First-principles data

- theta-alumina (C2/m), (Mg_Al + Hᵢ) complex, charge -1, spin 1/2, on the Al site with 6 O at a mean 1.93 Å, about C1 symmetry, nucleus: O with 3 Al at 1.79 to 1.95 Å and 1 Mg at 2.07 Å, 2.3 Å from the atom with the most spin: r2SCAN on HSE06 geometries (remark: this charge is never the stable one) ¹⁷O nuclear quadrupole coupling e²Qq/h 2.29 MHz, Voronoi atomic spin population ρ 0.032 electrons
- anatase titanium dioxide (I4₁/amd), Co_Ti center, charge +2, spin 3/2, about C1 symmetry, nucleus: O with 3 Ti at 1.91 to 2.00 Å, 4.21 Å from the atom with the most spin, mean of 2 alike: HSE (remark: a lower, rearranged state exists; the sign means little, as η is near 1) ¹⁷O nuclear quadrupole coupling e²Qq/h -1.16 MHz, asymmetry parameter η 0.92
- β-gallium oxide, (Be_Ga + Li_Ga) complex, charge -2, spin 1/2, on the Ga site with 4 O at a mean 1.84 Å and the Ga site with 6 O at a mean 2.00 Å, about C1 symmetry, nucleus: O with 3 Ga at 1.86 to 1.95 Å, 2.67 Å from the atom with the most spin: r2SCAN on HSE06 geometries ¹⁷O nuclear quadrupole coupling e²Qq/h 4.70 MHz, Voronoi atomic spin population ρ 0.078 electrons
- ordered Hf₀.₅Zr₀.₅O₂ (Pc), (La_Hf + V_O) complex, polar orthorhombic phase, Hf and Zr in alternate (001) planes, charge 0, spin 1/2, on the O site with 2 Hf and 1 Zr at a mean 2.11 Å, about C1 symmetry, nucleus: O with 2 Hf at 2.12 to 2.24 Å and 2 Zr at 2.15 to 2.20 Å, 2.2 Å from the atom with the most spin: r2SCAN on HSE06 geometries ¹⁷O nuclear quadrupole coupling e²Qq/h -1.26 MHz, Voronoi atomic spin population ρ 0.011 electrons
- HfO2 (Pca21), Al on Hf's site next to interstitial H, charge +1, spin 1/2, about C1 symmetry, nucleus: O with 2 Hf at 2.04 to 2.13 Å and 1 O at 2.29 Å, with the most spin: r2SCAN on HSE06 geometries (remark: a lower, rearranged state exists; the electron may be partly the host's own) ¹⁷O nuclear quadrupole coupling e²Qq/h -9.46 MHz, Voronoi atomic spin population ρ 0.570 electrons
- magnesium oxide, (Sc_Mg + Sc_Mg) complex, charge +1, spin 1/2, about D2h symmetry, nucleus: O with 4 Mg at 2.06 to 2.16 Å and 2 Sc at 2.15 to 2.16 Å, 2.15 Å from the atom with the most spin, mean of 2 alike: r2SCAN on HSE06 geometries (remark: the sign means little, as η is near 1) ¹⁷O nuclear quadrupole coupling e²Qq/h -1.03 MHz
- rutile tin dioxide (P4₂/mnm), Y_Sn center, charge +1, spin 1, about C2v symmetry, nucleus: O with 2 Sn at 2.16 Å and 1 Y at 2.40 Å, with the most spin, mean of 2 alike: r2SCAN on HSE06 geometries ¹⁷O nuclear quadrupole coupling e²Qq/h -10.8 MHz, Voronoi atomic spin population ρ 0.741 electrons
- alpha-quartz silica, (F_O + Zr_Si) complex, charge 0, spin 1/2, about C1 symmetry, nucleus: O with 2 Si at 1.62 Å, 3.32 Å from the atom with the most spin: r2SCAN on HSE06 geometries (remark: this charge is never the stable one) ¹⁷O nuclear quadrupole coupling e²Qq/h -5.07 MHz, Voronoi atomic spin population ρ 0.025 electrons
- baddeleyite (zirconia), (Cl_O + Nb_Zr) complex, charge 0, spin 1, on the O site with 3 Zr at a mean 2.09 Å, about C1 symmetry, nucleus: O with 1 Nb at 2.11 Å and 3 Zr at 2.14 to 2.26 Å, 2.11 Å from the atom with the most spin: r2SCAN on HSE06 geometries ¹⁷O nuclear quadrupole coupling e²Qq/h -0.96 MHz, Voronoi atomic spin population ρ 0.080 electrons
- alpha-quartz germanium dioxide (P3₁21), (Al_Ge + Y_Ge) complex, charge -1, spin 1/2, about C1 symmetry, nucleus: O with 1 Al at 1.81 Å and 1 Y at 2.22 Å, with the most spin: r2SCAN on HSE06 geometries ¹⁷O nuclear quadrupole coupling e²Qq/h -14.9 MHz, Voronoi atomic spin population ρ 0.838 electrons
- HfSiO4 (I41/amd), B on Si's site next to Y on Hf's site, charge -1, spin 1/2, about Cs symmetry, nucleus: O with 1 B at 1.48 Å, 1 Hf at 2.20 Å and 1 Y at 2.44 Å, with the most spin: DD-PBE0 on HSE06 geometries (remark: the sign means little, as η is near 1) ¹⁷O nuclear quadrupole coupling e²Qq/h 9.01 MHz